Computed values

crystal, symmetry, system, functional, remark, result
SmCo4B4, P42/n, -, r2SCAN, 4f moments left out; the magnetic order is undecided, magnetic moment 0.00 μB per atom
Ca2NbO4, Pbam, (111) surface, r2SCAN+rVV10, -, surface energy 1.14 J/m²